Simulation summary

Calculations on Zr2V3Ni (space group #194) with linear response in LDA yield a Stoner factor (maximum value) of 0.73.
With linear response in LDA, we obtain for LaMg4Ni (space group #189) a Stoner factor (maximum value) of 0.71.
With linear response in LDA, we obtain for Hf2NiAl3 (space group #166) a Stoner factor (maximum value) of 0.63.
Calculations on Ta4CoC2 (space group #63) with linear response in LDA yield a Stoner factor (maximum value) of 0.78.